DFT results

At the DFT-r2SCAN level, IrFeMg2P2 in Ibam, No. 72 shows a formation enthalpy of -0.51 eV/atom. In experiments on BiAgS2 (phase not stated), the formation enthalpy is -118.6 kJ/mol (298 K, EMF). According to DFT-r2SCAN, BiAgS2 in C2/c, No. 15 has a formation enthalpy of -0.31 eV/atom.